| compound | symmetry | theory | electron occupation of the 5d subshell per platinum atom | band center ε_5d − EF of occupied Pt states [eV] |
|---|---|---|---|---|
| La3YPt8 | R3m, No. 160 | r²SCAN | 8.9 | -3.58 |